| Compound | Symmetry | System | Theory | Remark | Result |
|---|---|---|---|---|---|
| monoclinic Pb7S6Se | C2/m, monoclinic | +1% uniaxial deformation along [001] | PBE | - | direction-averaged hole mass m_h (harmonic mean) 0.148 m_0; strain energy 0.422 meV per atom; uniaxial normal stress (compression negative) 0.528 GPa |
| monoclinic LaTaO4 | P2/c, monoclinic | -1% uniaxial deformation along [001] | PBEsol | - | direction-averaged hole mass m_h (harmonic mean) 1.808 m_0; strain energy 0.808 meV per atom; uniaxial normal stress (compression negative) -1.835 GPa |
| monoclinic SnGe3Se2Te2 | Pm, monoclinic | - | rev-vdW-DF2 | doubtful: the gap is so narrow that the bands may be inverted | direction-averaged hole mass m_h (harmonic mean) 0.257 m_0 |
| Sc5GaN6 | C2/m | - | PBE | - | direction-averaged hole mass m_h (harmonic mean) 0.469 m_0 |
| rhombohedral Ga3AlO6 | R3, rhombohedral | (0001) in-plane biaxial strain of -3% | LDA | - | direction-averaged hole mass m_h (harmonic mean) 1.290 m_0 |
| CaBaO4 | P21/c | - | r²SCAN+D4 | - | direction-averaged hole mass m_h (harmonic mean) 1.312 m_0 |
| W4SSe7 | P3m1 | +1.2% biaxial strain in the (0001) plane | GFN1-xTB (tight binding) | - | direction-averaged hole mass m_h (harmonic mean) 0.786 m_0; strain energy 3.395 meV per atom; avg. in-plane stress (+ = tension) 2.379 GPa |
| ScAlBN3 | Cmcm | - | r²SCAN+rVV10 | doubtful | direction-averaged hole mass m_h (harmonic mean) 0.527 m_0 |
| orthorhombic Sn2ZrTiO6 | Pmm2, orthorhombic | +3% uniaxial deformation along [001] | LDA | doubtful | direction-averaged hole mass m_h (harmonic mean) 0.555 m_0 |
| rhombohedral LaYAl2O6 | R32, rhombohedral | under biaxial strain of -3% in the (10-10) plane, other dimensions fixed | PBEsol | doubtful: the cells may differ in a second way, such as a distortion that only some of them made, so their differences needn't come from the stated change | direction-averaged hole mass m_h (harmonic mean) 0.959 m_0; strain energy 30.47 meV per atom |
| orthorhombic Pb2ScTaO6 | Amm2, orthorhombic | - | LDA+U | - | direction-averaged hole mass m_h (harmonic mean) 0.533 m_0 |
| CuPt-ordered GaAlAs2 | R3m, rhombohedral | - | LDA | - | direction-averaged hole mass m_h (harmonic mean) 0.137 m_0 |
| trigonal WMoSe3Te | P3m1, trigonal | [11-20] axis strained by -2.25%, remaining dimensions unchanged | LDA | - | direction-averaged hole mass m_h (harmonic mean) 1.285 m_0 |
| monoclinic La2Si2O7 | P21/m, monoclinic | - | r²SCAN+D3(BJ)-ATM | - | direction-averaged hole mass m_h (harmonic mean) 1.827 m_0 |
| monoclinic As4SSe3I4 | Pm, monoclinic | at the lattice parameters of Sb4SSe3I4 | PBEsol+D3(BJ) | - | direction-averaged hole mass m_h (harmonic mean) 1.411 m_0 |
| monoclinic Ge4S2SeTe | Pm, monoclinic | - | GLLB-SC | - | direction-averaged hole mass m_h (harmonic mean) 0.247 m_0 |
| orthorhombic BaHgGeSe4 | Ama2, orthorhombic | [001]–[010] shear strain: +3.6% | PBEsol | - | direction-averaged hole mass m_h (harmonic mean) 0.748 m_0 |
| defect chalcopyrite HgGa2Se4 | - | (110) in-plane biaxial strain of -3% | PBE+D3(BJ) | - | direction-averaged hole mass m_h (harmonic mean) 0.229 m_0 |
| monoclinic Ca5CdO6 | Cm, monoclinic | -1.5% uniaxial deformation along [100] | PBEsol | doubtful | direction-averaged hole mass m_h (harmonic mean) 2.063 m_0 |
| tetragonal CaPbTe2 | P4/mmm, tetragonal | - | PW91 | doubtful | direction-averaged hole mass m_h (harmonic mean) 0.145 m_0 |
| monoclinic SnGeSi2O8 | Pm, monoclinic | (001) in-plane biaxial strain of -0.75% | PBEsol | - | direction-averaged hole mass m_h (harmonic mean) 1.464 m_0; strain energy 1.252 meV per atom; avg. in-plane stress (+ = tension) -2.844 GPa |
| Zn2SSe | P3m1 | +1% biaxial strain in the (0001) plane, other dimensions held | PBE | - | direction-averaged hole mass m_h (harmonic mean) 0.315 m_0; strain energy 1.980 meV per atom; avg. in-plane stress (+ = tension) 1.422 GPa |
| monoclinic H4SnN2F2 | C2/m, monoclinic | - | r²SCAN+D3(BJ) | doubtful | direction-averaged hole mass m_h (harmonic mean) 0.981 m_0 |
| cubic perovskite LaAlO3 | - | -3% uniaxial deformation along [110] | r²SCAN+D3(BJ) | doubtful | direction-averaged hole mass m_h (harmonic mean) 0.915 m_0 |
| monoclinic Ge3Si13 | Cm, monoclinic | (001) in-plane biaxial strain of +1.6% | GLLB-SC | - | direction-averaged hole mass m_h (harmonic mean) 0.206 m_0 |
| trigonal Cu2InGaO4 | P-3m1, trigonal | +2% uniaxial deformation along [0001] | PBEsol | doubtful | direction-averaged hole mass m_h (harmonic mean) 3.202 m_0 |
| hexagonal Y2GaAlO6 | P-6m2, hexagonal | at the lattice parameters of Sc2GaAlO6 | PBEsol | - | direction-averaged hole mass m_h (harmonic mean) 1.188 m_0 |
| GeSi2O6 | C222 | +3% uniaxial strain along [001] | PBE | doubtful | direction-averaged hole mass m_h (harmonic mean) 2.386 m_0 |
| triclinic SbTiNbO6 | P-1, triclinic | (001) in-plane biaxial strain of -1% | PBEsol | - | direction-averaged hole mass m_h (harmonic mean) 0.971 m_0; strain energy 1.922 meV per atom; avg. in-plane stress (+ = tension) -2.321 GPa |
| cubic Al2PAs | F-43m, cubic | - | RPBE | - | direction-averaged hole mass m_h (harmonic mean) 0.281 m_0; energy relative to the R3m ordering -0.001 meV per atom |
| Ga2Al3P5 | I-4m2 | at 6 GPa | PW91 | - | direction-averaged hole mass m_h (harmonic mean) 0.304 m_0 |
| monoclinic MgSnAl4O8 | C2/m, monoclinic | - | PBE | doubtful | direction-averaged hole mass m_h (harmonic mean) 1.344 m_0 |